{"compound": "AgGaSe2 (silver gallium selenide)", "space_group": "#115", "experiment": "AgGaSe2 (I-42d): formation enthalpy = -239.4 kJ/mol (298 K, EMF)", "method": "HSE06", "formation energy [eV/atom]": -0.55}
{"compound": "Na3TeF", "space_group": "#221", "method": "r2SCAN", "remark": "without LO-TO splitting", "highest zone-center phonon frequency [cm-1]": 245}